DFT results

At the r2SCAN level, Ba3In4Y [P4/mmm] shows a magnetic moment of 0.00 μ_B/atom.
According to r2SCAN+U, Cs3Rb2PuF9 [P-3m1] has a magnetic moment of 0.27 μ_B/atom.
According to r2SCAN+U+rVV10, Br8Cu2KPd [P-1] has a magnetic moment of 0.00 μ_B/atom.
According to r2SCAN+rVV10, Cl8KNpSr2 [Pmmm] has a magnetic moment of 0.33 μ_B/atom.
At the r2SCAN level, NbMn2Pt [P4/mmm] shows a magnetic moment of 1.24 μ_B/atom.
According to r2SCAN, Li2CoSnS4 [Pc] has a magnetic moment of 0.00 μ_B/atom.
At the r2SCAN level, AlGa2Sr8 [C2/m] shows a magnetic moment of 0.09 μ_B/atom.
At the r2SCAN+U level, CoMnO6Te [P4_2nm] shows a magnetic moment of 0.67 μ_B/atom.
At the r2SCAN+U level, double perovskite CoNbO6Sr2 [Fm-3m] shows a magnetic moment of 0.00 μ_B/atom.
At the r2SCAN level, Ni13Pt2 [P-1] shows a magnetic moment of 0.70 μ_B/atom.
According to r2SCAN+U, CdCu3F12K4 [Im-3m] has a magnetic moment of 0.00 μ_B/atom.
According to r2SCAN, Ga3La5 [I4/mcm] has a magnetic moment of 0.20 μ_B/atom.